Simulation summary

- tetragonal Au2PtPd3 (space group P4/mmm): r2SCAN plasma energy 5.81 eV, Fermi-surface rms average of v_F 5.51 ×10⁵ m/s, ρ_0 × λ 9.72 ×10⁻¹⁶ Ω m², ω_p,min 5.24 eV, largest intraband plasma frequency 6.07 eV, ρ_0λ along the best axis 8.45 ×10⁻¹⁶ Ω m²
- K5BrO6 (space group C2/m): r2SCAN heat of formation -0.93 eV atom⁻¹
- BaCr2O7 (space group C2/c): r2SCAN shortest Cr–O bond length 1.59 angstrom, shortest Ba–O bond length 2.68 angstrom
- tetragonal NpRhAlO6 (space group P42nm): r2SCAN+U average Al Bader charge 2.60 e, average Rh Bader charge 1.50 e, average Np Bader charge 2.85 e, average O Bader charge -1.16 e
- tetragonal Sn2Ti2Sc2N (space group I4/mmm): r2SCAN calculated E_gap with SO coupling 0.00 eV
- CaY2Au4Al (space group R-3m): r2SCAN interband contribution to ε_2 at 3 eV 7.5, interband contribution to ε_2 at 5 eV 5.4
- trigonal NiAg2Rb3Cl8 (space group P-3m1): r2SCAN+U+rVV10 shortest Ag–Cl bond length 2.37 angstrom, shortest Ni–Cl bond length 2.37 angstrom, shortest Rb–Cl bond length 3.08 angstrom
- ilmenite-type sodium manganese trichloride: r2SCAN+U Pugh's ratio B/G 2.38, longitudinal wave speed c_L 4.32 km/s, v_t 2.24 km/s, average elastic wave velocity v_m 2.51 km/s, Debye temperature (Θ_D) 261 K, minimum lattice contribution to the thermal conductivity 0.60 W/mK
- rhombohedral SnIn2ZnO6 (space group R3): r2SCAN main component V_zz of the EFG tensor at Zn 3.51 ×10²¹ V/m², asymmetry parameter η of the Zn EFG tensor 0.00, size of the Zn NMR quadrupolar coupling C_Q 10.4 MHz, highest-frequency Zn NQR line 3.11 MHz, main component V_zz of the EFG tensor at Sn 3.23 ×10²¹ V/m², asymmetry parameter η of the Sn EFG tensor 0.00
- monoclinic In3ZnCa2 (space group Cm): r2SCAN main component V_zz of the EFG tensor at Zn 2.77 ×10²¹ V/m², asymmetry parameter η of the Zn EFG tensor 0.07, size of the Zn NMR quadrupolar coupling C_Q 8.18 MHz, highest-frequency Zn NQR line 2.45 MHz
- monoclinic YTlSi2O6 (space group C2/c): r2SCAN V/N 13.6 A^3/atom
- orthorhombic Co3Rb2Se4 (space group Fmmm): HSE06 calculated E_g 2.01 eV